[PBEsol on rescaled r2SCAN geometries] PtAl (P213), free-standing 0.49 nm thick (100) film, 4 atomic layers, both faces Al/Pt-terminated and cut 0.92 Å above the next Al/Pt layer (remark: not checked against measurements): per-atom excess energy E_exc vs. bulk (0 K) = 0.606 eV atom⁻¹, excess energy normalized by the nominal surface area at 0 K = 1.64 J/m²
[PBEsol on rescaled r2SCAN geometries] Au (gold) (Fm-3m), unsupported (100) film with a thickness of 1.24 nm, made, 6 ML thick (remark: not checked against measurements): per-atom excess energy E_exc vs. bulk (0 K) = 0.205 eV atom⁻¹, excess energy normalized by the nominal surface area at 0 K = 1.18 J/m²
[PBEsol on rescaled r2SCAN geometries] CoSi2 (cobalt disilicide) (Fm-3m), freestanding NW (wire axis ∥ [110], D = 1.01 nm), Co8Si16 per period, 24 atoms in total (remark: not checked against measurements; run without spin, though it may be magnetic): per-atom excess energy E_exc vs. bulk (0 K) = 0.639 eV atom⁻¹, excess energy normalized by the nominal surface area at 0 K = 2.06 J/m²
[PBEsol on rescaled r2SCAN geometries] Ag (metallic silver) (Fm-3m), freestanding NW (wire axis ∥ [111], D = 0.98 nm), periodic cell containing 31 atoms (remark: not checked against measurements): per-atom excess energy E_exc vs. bulk (0 K) = 0.541 eV atom⁻¹, excess energy normalized by the nominal surface area at 0 K = 1.26 J/m²